Compound	Case	Theory	Strain energy Es [meV/atom]	Uniaxial stress as force per unit width (positive for tension) [N/m]
VS2	sheet, +1.5% uniaxial strain along a shortest lattice vector, other dimensions held	PET-OMat-S (machine-learned potential)	1.661	1.181
Sb₂SeTe₂	two-dimensional structure, -0.5% uniaxial strain along the shortest lattice vector	PBEsol	0.142	-0.283